## intermediate in the aqueous cleavage of the Si-B bond of SiH2(OH)-BH3⁻ (a cluster model of boron-doped silicon) by HF2⁻ with NH4⁺, 3 further explicit waters, etchant at 1 mol/L, its parts already together, direct path with no adduct; at this point: with the bond whole
ωB97M-V/SMD//B3LYP-D4 results
WBI(Si–B_leaving): 0.34
IAO partial charge of the central Si: 1.25 e
IAO atomic charge on the departing B atom: -0.36 e